Simulation summary

We ran GGA-PBEsol on trigonal Al₃CoNi₂ in P3m1 (remark: without LO-TO splitting) and found that its top zone-centre optical mode is 365 cm-1.